{"formula": "Br6In2RbSc", "sg": "R-3", "xc": "r²SCAN+rVV10", "cell volume per atom [Å³ per atom]": 35.6}
{"formula": "Fe9NbSc2", "sg": "R-3m", "xc": "r2SCAN", "cell volume per atom [Å³ per atom]": 13.8}
{"formula": "Al4YZr", "sg": "F-43m", "xc": "r2SCAN", "cell volume per atom [Å³ per atom]": 18.8}
{"formula": "TaNbRuPt", "sg": "Pmmm", "xc": "r2SCAN", "cell volume per atom [Å³ per atom]": 15.9}
{"formula": "In6Sn5Sr", "sg": "Immm", "xc": "r2SCAN", "cell volume per atom [Å³ per atom]": 27.7}
{"formula": "TiVW", "sg": "P3m1", "xc": "r2SCAN", "cell volume per atom [Å³ per atom]": 15.4}
{"formula": "Co2HoIn", "sg": "Pmma", "xc": "r2SCAN", "cell volume per atom [Å³ per atom]": 17.8}
{"formula": "AgBrF3", "sg": "P1", "xc": "r²SCAN+rVV10", "cell volume per atom [Å³ per atom]": 17.6}
{"formula": "Ba2ClF2I", "sg": "P4mm", "xc": "r²SCAN+rVV10", "cell volume per atom [Å³ per atom]": 26.6}
{"formula": "Au5Si2Te7", "sg": "C2", "xc": "r²SCAN+rVV10", "cell volume per atom [Å³ per atom]": 29.0}
{"formula": "SrMg4In15", "sg": "P4/mmm", "xc": "r2SCAN", "cell volume per atom [Å³ per atom]": 25.0}
{"formula": "AcAs2Li2Na", "sg": "P-3m1", "xc": "r2SCAN", "cell volume per atom [Å³ per atom]": 21.8}